{"compound": "ScBSO2", "space_group": "Cc, #9", "method": "r2SCAN meta-GGA", "remark": "doubtful: the cell and its end members may not have kept one structure", "formation energy referenced to the R-3c phases of ScBO3 and ScBS3 [meV/atom]": 46.71}